Computed values

Ni (nickel) was studied in DFT-PBEsol, where its lattice constant a equals 3.462 Å, its density equals 9.393 g/cm³ and its mean distance to the nearest neighbour equals 2.448 Å. Experiment gives Ni (Fm-3m) a = 3.517 Å (fcc) and a density of 8.908 g/cm³ (fcc).